Computed values

Crystal	Space group	System	Theory	Remark	Nearest-neighbour Si–Al distance, charge state 0 [angstrom]	Silicon displacement from the lattice site in the 0 charge state [angstrom]	Nearest-neighbour Si–Al distance, charge state -1 [angstrom]	Silicon displacement from the lattice site in the -1 charge state [angstrom]
YAl3N4	Cm	Si on N's site, an ordered alloy, on the 2a site with 4 Al neighbours at a mean 2.02 Å	r²SCAN	this charge state isn't settled	2.41	0.23	2.36	0.15